DFT results

* O interstitial in amorphous InGaZnO4, at a site where it rests at charge 0 as a peroxide ion, with O bonded to Zn at 1.97 Å, Zn at 2.02 Å, In at 2.52 Å, and O bonded to Ga at 1.92 Å, In at 2.23 Å: DD-PBE0 (remark: a learned potential made the glass; not checked against measurements, and a related check on crystals missed; a single hole may be bound too weakly; one site in one model; a lower form of another sort isn't counted) (0/-) CTL below the CBM 0.72 eV, (-/2-) CTL below the CBM 1.70 eV, (0/-) CTL above the VBM 2.71 eV, (-/2-) CTL above the VBM 1.72 eV